At the GW (G₀W₀@PBE) level, cubic perovskite BaTiO3 shows a calculated band gap of 3.04 eV. When it is measured, the band gap is 3.41 eV (thermal gap from high-temperature equilibrium conductivity (above 600 C), conductivity minimum vs PO2). At the PBE0@PBE level, a 2D form of WMo2S4TeSe (under an in-plane biaxial strain of -1.5%) shows a calculated band gap of 2.85 eV.